compound & system & method & remark & product-state length of the newly formed Si–N bond [Å] \\
\hline
amorphous Si$_3$N$_4$ surface with 4.3 NH$_2$ nm⁻² and 4.3 NH nm⁻² & reaction NH2* + pyrrole → NC4H4* + NH3, 1.16 nm² surface unit cell & r²SCAN+rVV10 & its edge-sharing tetrahedra may be unusually reactive; one patch of a glass that a learned potential made; the slab has a lower form & 1.78 \\
Si0.5Ge0.5(100), with OH on each dimer's Si and H on its Ge, on alternate sides of the row & reaction OH* + aniline → NHPh* + H2O, 1.22 nm² cell & r²SCAN+rVV10 & one random arrangement of the alloy & 1.75 \\